Calculated properties

Calculations on tetragonal AgRuCa₂N [#123] with r²SCAN yield an imaginary part of the interband dielectric function at 0.5 eV of 51, an imaginary part of the interband dielectric function at 0.75 eV of 48, an imaginary part of the interband dielectric function at 1 eV of 23, an imaginary part of the interband dielectric function at 1.25 eV of 18, an imaginary part of the interband dielectric function at 1.5 eV of 13 and an imaginary part of the interband dielectric function at 2 eV of 10.